a single Au adatom on W(211) by transition-state theory on RPBE with PBEsol's prefactor (remark: the same calculation in r2SCAN+rVV10 missed its lab check on barriers) -> surface-diffusion hop rate per path, second-lowest-barrier direction, 25 °C 3.9e+07 s⁻¹, surface-diffusion hop rate per path, second-lowest-barrier direction, 100 °C 2.8e+08 s⁻¹, surface-diffusion hop rate per path, second-lowest-barrier direction, 250 °C 2.7e+09 s⁻¹, surface-diffusion hop rate per path, second-lowest-barrier direction, 400 °C 9.5e+09 s⁻¹